r2SCAN+rVV10 gives a gain peak (mostly the B-H stretch of BH3 bonded to Si; the higher in wavenumber of 2 such) in the infrared difference spectrum (after less before, reacting groups only, field normal to the surface, 20 cm-1 line width) of the step B2H6(g) → BH3* + BH3(g) (at two neighbouring top atoms (bare Si and bare Si)) on otherwise H-covered Si(111) (1.2 nm² cell) (remark: not checked against measurements; the product may have lower forms) an IR intensity increase ΔI per cell, as one line of the same peak height of 43 km/mol.
r2SCAN+rVV10 gives a gain peak (mostly the symmetric C-H stretch of CH2 bonded to two C; the lower in wavenumber of 2 such) in the infrared difference spectrum (after less before, reacting groups only, field normal to the surface, 20 cm-1 line width) of the step O-H* + Ir(EtCp)(cod) → O-Ir(cod)* + EtCpH (cod = 1,5-cyclooctadiene) on α-cristobalite SiO2(101) with 4.9 single silanols per nm² (1.6 nm² cell) (remark: not checked against measurements; the product may have lower forms) an IR intensity increase ΔI per cell, as one line of the same peak height of 24 km/mol.